Calculated properties

Compound, Space group, Method, net magnetic moment μ [μ_B/atom]
RbUCl6, R-3m, r2SCAN+U, 0.0
AlPdNi6, P4/mmm, r2SCAN, 0.4
ScCoF5, C2/c, r2SCAN+U, 0.0
Co2GeP, P21/c, r2SCAN, 0.0